DFT results

oxygen-vacancy–chlorine complex near the interface of an amorphous ZrO₂ film on amorphous Al₂O₃, depth in a-Al₂O₃ = 0.1 Å, relative to interface 1; TASK (remark: one site in one model; the same calculation in HSE06 missed its lab check); thermodynamic charge-state transition energy (+1/0) measured from the valence band top of amorphous ZrO₂: 4.16 eV